Ag3GaBi3S8 (space group R-3m), neutral Ag interstitial, 30-atom cell, from the pure elements | DFT-LDA (remark: doubtful: it includes the strain energy of another functional's geometry) | formation energy -0.46 eV